Computed values

Compound  Symmetry  Case  Functional  Remark  Result  experiment
Au3Ti6N4  P-31m, no. 162  ISPIN = 1  r2SCAN meta-GGA  -  calculated band gap 0.00 eV  -
Sr2CoTaO6(10-13)  P-62c, no. 190  ISPIN = 1  r2SCAN meta-GGA  may be polar  specific surface energy 1.58 J/m²  -
Cu4Si5O12  I-4, no. 82  -  r2SCAN meta-GGA  -  E_f -2.18 eV per atom  -
In2Ge2O7  P21/c  -  an optimally tuned hybrid with spin-orbit coupling  -  calculated band gap 4.75 eV  In2Ge2O7 (C2/m): band gap = 4.43 eV